Calculations on a (010)-oriented surface of monoclinic KGeF2Cl (space group #11) (d_slab = 11.7 Å) with r2SCAN yield a valence band maximum below the vacuum level of 6.36 eV. Calculations on a sheet of ZrSnS2Se2 (space group Pmn21) (2 layers) with HSE06+D3(BJ) yield a valence band maximum below the vacuum level of 6.69 eV. With HISS, we obtain for a (111)-oriented surface of cubic NpCs2Br6 (space group #225) (d_slab = 12.7 Å) a valence band maximum below the vacuum level of 7.65 eV. With MVS, we obtain for the (10-10) surface of InGa3Al2N6 (space group P31m) (4.8 Å film) a valence band maximum below the vacuum level of 5.99 eV. Calculations on the (010) surface of GaO (space group Immm) (4.0 Å film) with PBEsol+D3 yield a valence band maximum below the vacuum level of 5.64 eV. Calculations on a (11-20)-oriented surface of hexagonal BiAuSr (space group #186) (d_slab = 9.6 Å) with r2SCAN yield a valence band maximum below the vacuum level of 3.44 eV. Calculations on a (110)-oriented surface of triclinic lithium cadmium borate (LiCdBO3) (space group #2) (d_slab = 4.4 Å) with PBEsol yield a valence band maximum below the vacuum level of 5.30 eV. With HSE06, we obtain for the (010) surface of Ba2MgAl2As4 (space group C2/m) (8.1 Å film) a valence band maximum below the vacuum level of 3.66 eV. Calculations on a (010)-oriented surface of orthorhombic InLiK2As2 (space group #64) (d_slab = 7.8 Å) with HSE06 yield a valence band maximum below the vacuum level of 2.19 eV. Calculations on a (010)-oriented surface of monoclinic ZnHgCdSe3 (space group #8) (d_slab = 8.4 Å) with PBEsol yield a valence band maximum below the vacuum level of 5.56 eV. With r2SCAN+D3(BJ)-ATM, we obtain for a (001)-oriented surface of orthorhombic ZrMgN2 (space group #62) (d_slab = 11.1 Å) a valence band maximum below the vacuum level of 3.73 eV. With LDA, we obtain for a (010)-oriented slab of CdMg5S6 (approx. thickness: 11 Å, orientation: {110} (parent cubic basis)) a valence band maximum below the vacuum level of 4.97 eV. With r2SCAN, we obtain for a neutral iodine vacancy (Vac_I) (next to 1 Mg and 2 V) in a sheet of VMgI4 (36-atom host supercell) a valence band maximum below the vacuum level of 4.28 eV. With HSE12s, we obtain for a neutral zirconium vacancy (V_Zr) in a sheet of SnZrS4 (36-atom host supercell) (remark: doubtful) a valence band maximum below the vacuum level of 7.08 eV. Calculations on a (11-20)-oriented surface of trigonal AlMoN2 (space group #156) (d_slab = 6.0 Å) with PBEsol yield a valence band maximum below the vacuum level of 3.91 eV. With r2SCAN+D3(BJ), we obtain for a (100)-oriented surface of monoclinic AlSc4YN6 (space group #12) (d_slab = 9.5 Å) a valence band maximum below the vacuum level of 3.26 eV. Calculations on a (100)-oriented surface of tetragonal Mg2BaAs2 (space group #139) (d_slab = 8.6 Å) with r2SCAN yield a valence band maximum below the vacuum level of 4.02 eV. With rVV10, we obtain for a free-standing 2D crystal of monoclinic PoHgSe2 (space group #12) (N = 2 layers) a valence band maximum below the vacuum level of 4.93 eV. With HSE06, we obtain for a (100)-oriented surface of orthorhombic TlCs2Sb (space group #44) (d_slab = 11.5 Å) a valence band maximum below the vacuum level of 2.23 eV. Calculations on a free-standing 2D crystal of monoclinic AsP5 (space group #8) (N = 3 layers) with r2SCAN+rVV10 (remark: doubtful) yield a valence band maximum below the vacuum level of 5.09 eV. With HSE06, we obtain for a (11-20)-oriented surface of trigonal Cd2RaAs2 (space group #164) (d_slab = 9.1 Å) a valence band maximum below the vacuum level of 4.01 eV. Calculations on a (11-20)-oriented surface of trigonal Ga3InP3Sb (space group #156) (d_slab = 8.1 Å) with r2SCAN yield a valence band maximum below the vacuum level of 5.24 eV. With HSE06, we obtain for a (010)-oriented surface of triclinic CdRbGeAs2 (space group #2) (d_slab = 15.6 Å) a valence band maximum below the vacuum level of 4.01 eV. With sX-LDA, we obtain for a sheet of Hf3S2SeTe3 (space group P31m) (1 layer) (remark: doubtful: this k-mesh is coarse for a metal) a valence band maximum below the vacuum level of 5.16 eV. With HSE06, we obtain for a (110)-oriented surface of tetragonal CdBeO2 (space group #122) (d_slab = 8.2 Å) a valence band maximum below the vacuum level of 6.67 eV. With HSE06, we obtain for a (110)-oriented surface of orthorhombic Ba4SbS2 (space group #63) (d_slab = 8.9 Å) (remark: doubtful: this k-mesh is coarse for a metal) a valence band maximum below the vacuum level of 1.96 eV. Calculations on a (010)-oriented surface of monoclinic InZnCsP2 (space group #12) (d_slab = 8.3 Å) with r2SCAN yield a valence band maximum below the vacuum level of 3.79 eV. With r2SCAN, we obtain for a (100)-oriented surface of tetragonal SnCd2GeAs4 (space group #121) (d_slab = 14.7 Å) a valence band maximum below the vacuum level of 5.01 eV. With LDA, we obtain for the (110) surface of MgC2 (space group P42/mnm) (5.5 Å film) a valence band maximum below the vacuum level of 6.55 eV. Calculations on the (100) surface of MgCd2S2Se (space group Imm2) (4.1 Å film) with r2SCAN yield a valence band maximum below the vacuum level of 6.30 eV. With HISS, we obtain for the (100) surface of Ca4ZnO5 (space group I4) (11.0 Å film) a valence band maximum below the vacuum level of 5.39 eV. Calculations on the (11-20) surface of K4CdBi2 (space group R-3m) (6.1 Å film) with LDA yield a valence band maximum below the vacuum level of 2.85 eV.